- ordered Ta₀.₅Nb₀.₅WC₂ (space group P3m1), Nb-site Bi (Bi_Nb), substitution level 1/4: LAK electronic density of states near the Fermi level (within about 0.4 eV) 0.331 states/eV per atom
- B32 LiZn, Zn-site Ga (Ga_Zn), substitution level 1/16: DFT (PBEsol) electronic density of states near the Fermi level (within about 0.4 eV) 0.315 states/eV per atom
- TaSiC₂ (space group P3m1), neutral Ta on the Si site (Ta_Si) (site 1 of 3), 36-atom supercell: DFT (PBE) electronic density of states near the Fermi level (within about 0.4 eV) 0.355 states/eV per atom
- HfZr₂CN₂ (space group I4mm), Hf-site Mo (Mo_Hf), substitution level 1/5: DFT (PBE) electronic density of states near the Fermi level (within about 0.4 eV) 0.253 states/eV per atom
- Li₂ZnGe (space group F-43m), Zn-site Cu (Cu_Zn), substitution level 1/8: rev-vdW-DF2 electronic density of states near the Fermi level (within about 0.4 eV) 0.074 states/eV per atom
- SnW₂MoS₈ (space group P3m1): r2SCAN meta-GGA electronic density of states near the Fermi level (within about 0.4 eV) 0.053 states/eV per atom
- Si₂CGe (space group P3m1): DFT-LDA electronic density of states near the Fermi level (within about 0.4 eV) 0.177 states/eV per atom
- MoNbTe₄ (space group P-6m2), neutral missing Te atom (v_Te) (next to 3 Nb), 24-atom supercell: rev-vdW-DF2 electronic density of states near the Fermi level (within about 0.4 eV) 0.287 states/eV per atom
- CrMoN₂ (space group P-3m1): AM05 (remark: doubtful) electronic density of states near the Fermi level (within about 0.4 eV) 0.687 states/eV per atom
- Li (space group Fm-3m): PBE+D3(BJ) electronic density of states near the Fermi level (within about 0.4 eV) 0.478 states/eV per atom
- LaIBr (space group P-6m2), neutral Br on the I site (Br_I), 24-atom supercell: DFT-LDA (remark: doubtful) electronic density of states near the Fermi level (within about 0.4 eV) 0.860 states/eV per atom
- Nb2TiC3 (space group P-3m1), N substituting for C (next to 6 Nb), 3.7% N: DFT (PBE) electronic density of states near the Fermi level (within about 0.4 eV) 0.347 states/eV per atom
- MoMn₂Si (space group Fm-3m): DFT-LDA (remark: doubtful) electronic density of states near the Fermi level (within about 0.4 eV) 0.496 states/eV per atom
- CoNi3Si8 (space group Cmmm), neutral Ni vacancy (site 1 of 2), 24-atom cell: DFT-LDA electronic density of states near the Fermi level (within about 0.4 eV) 0.276 states/eV per atom
- Nb3AlC2 (space group P63/mmc): r²SCAN+D3(BJ) electronic density of states near the Fermi level (within about 0.4 eV) 0.253 states/eV per atom
- Ti₄NiAl₁₁ (space group P4mm): r2SCAN meta-GGA electronic density of states near the Fermi level (within about 0.4 eV) 0.423 states/eV per atom, spin polarisation in the vicinity of the Fermi level -3.32 %, maximum local spin moment 0.613 μ_B
- YLuAsBi (space group R3m): DFT (PBE) electronic density of states near the Fermi level (within about 0.4 eV) 0.212 states/eV per atom
- AgSnSe2 (space group R-3m), Pb substituting for Sn, 25% Pb: DFT (PBEsol) electronic density of states near the Fermi level (within about 0.4 eV) 0.331 states/eV per atom
- SnPt₂Se₆ (space group R-3): r2SCAN meta-GGA electronic density of states near the Fermi level (within about 0.4 eV) 0.129 states/eV per atom
- CoNiSi₄ (space group P4/mmm), Si-site In (In_Si), 1-in-16 doping, with -1% equibiaxial strain parallel to (001): DFT (PBEsol) electronic density of states near the Fermi level (within about 0.4 eV) 0.220 states/eV per atom
- WVO₄ (space group P-6m2), O-site F (F_O) (next to 3 V), substitution level 1/16: PBE+D3(BJ) electronic density of states near the Fermi level (within about 0.4 eV) 0.265 states/eV per atom, spin polarisation in the vicinity of the Fermi level -27.33 %, net magnetic moment of the simulation cell (spin only) 1.335 μ_B, maximum local spin moment 0.363 μ_B
- RuCoNi₃Al₅ (space group Amm2): SCAN electronic density of states near the Fermi level (within about 0.4 eV) 0.313 states/eV per atom, spin polarisation in the vicinity of the Fermi level 0.32 %, maximum local spin moment 1.223 μ_B
- HfReSi (space group P31m): r2SCAN meta-GGA electronic density of states near the Fermi level (within about 0.4 eV) 0.253 states/eV per atom
- Ti₂CSn MAX phase, C-site B (B_C), +1.6% biaxial strain in the (0001) plane (indexed on the ordered cell), 25% B doping: DFT (PBEsol) electronic density of states near the Fermi level (within about 0.4 eV) 0.448 states/eV per atom